Simulation summary

crystal & space group & method & remark & SnSiGe$_{2}$–SnSiC$_{2}$ mixing energy (R3m endmembers as reference) [meV atom⁻¹] \\
\hline
C$_{3}$GeSi$_{2}$Sn$_{2}$ & R3m, No. 160 & DFT (r2SCAN) & doubtful: it includes the strain energy of another functional's geometry & 98.26 \\